DFT results

| formula | symmetry | case | method | remark | result |
|---|---|---|---|---|---|
| rock-salt zinc oxide | - | uniaxial strain ∥ [001]: +1.5% | SCAN+rVV10 | - | energy relative to the unstrained cell 0.811 meV/atom; uniaxial stress, positive in tension 1.888 GPa |
| La3CuGe3 | Imm2 | -3% biaxial strain in the (001) plane | MACE-MPA-0 (machine-learned potential) | - | energy relative to the unstrained cell 17.43 meV/atom; mean in-plane stress, positive in tension -3.840 GPa |
| rhombohedral lanthanum gallate | - | +1.2% equibiaxial strain in (0001) | r²SCAN | - | energy relative to the unstrained cell 4.097 meV/atom; mean in-plane stress, positive in tension 4.569 GPa |
| yttrium dialuminide | P6/mmm | +2% equibiaxial strain in (0001) | TPSS | doubtful | energy relative to the unstrained cell 7.547 meV/atom |
| NaZn2GaO4 | I-42m | +2% biaxial strain in the (110) plane, other dimensions held | PBEsol+U | - | energy relative to the unstrained cell 6.908 meV/atom; mean in-plane stress, positive in tension 4.970 GPa |
| ordered Hf$_{0.5}$Zr$_{0.5}$S$_{2}$ | P2/m | uniaxial strain ∥ [010]: -2% | r2SCAN+rVV10 | - | energy relative to the unstrained cell 4.127 meV/atom; uniaxial stress, positive in tension -2.933 GPa |
| BeZnS$_{2}$ | P-4m2 | uniaxial strain ∥ [001]: +3% | mBEEF | - | energy relative to the unstrained cell 4.084 meV/atom; uniaxial stress, positive in tension 2.461 GPa |
| NaYAs$_{2}$O$_{7}$ | C2 | uniaxial strain ∥ [100]: -2% | GGA-PBEsol | - | energy relative to the unstrained cell 1.506 meV/atom; uniaxial stress, positive in tension -1.679 GPa |
| chalcopyrite MgSiN2 | I-42d | +2% biaxial strain in the (001) plane | LDA | - | energy relative to the unstrained cell 3.923 meV/atom; mean in-plane stress, positive in tension 3.054 GPa |
| RbLaSnBr$_{6}$ | P312 | +1% equibiaxial strain in (11-20) | PET-OMat-S (machine-learned potential) | - | energy relative to the unstrained cell 0.297 meV/atom; mean in-plane stress, positive in tension 0.107 GPa |
| InAl2BN4 | P-42m | +2% biaxial strain in the (001) plane | optB88-vdW | - | energy relative to the unstrained cell 7.860 meV/atom; mean in-plane stress, positive in tension 6.011 GPa |
| LiSnAs | R-3m | ε$_{biax}$ = -3% in the (10-10) plane, all other strains zero | PET-OMAD-S (machine-learned potential) | - | energy relative to the unstrained cell 12.04 meV/atom; mean in-plane stress, positive in tension -3.125 GPa |